Calculated properties

Formula	System	Method	Remark	Smallest-magnitude principal value of the ³³S hyperfine tensor [MHz]	³³S A-tensor eigenvalue with the middle absolute value [MHz]	³³S A-tensor eigenvalue with the largest absolute value [MHz]
cubic diamond (carbon)	substitutional Al impurity complexed with a substitutional S impurity, charge 0, spin 1/2, about Cs symmetry, nucleus: S with 3 C at 1.71 to 1.72 Å and 1 Al at 2.01 Å, part of the defect and with the most spin	DFT-HSE06	the isotropic part lacks core polarization	229	247	295
silicon-I	substitutional S impurity complexed with a substitutional Sn impurity, charge +1, spin 1/2, about C3v symmetry, nucleus: S with 3 Si at 2.41 to 2.42 Å and 1 Sn at 2.65 Å, part of the defect, 2.41 Å from the atom with the most spin	DFT-HSE06	probably depends on the cell's size; the isotropic part lacks core polarization	303	303	307